First-principles data

YScPd2 (Immm) by PBEsol+DMFT → maximum dynamically screened moment of a d shell in the paramagnetic state 0.015 μ_B, maximum instantaneous local moment of a d shell 0.750 μ_B, quasiparticle mass enhancement 1.007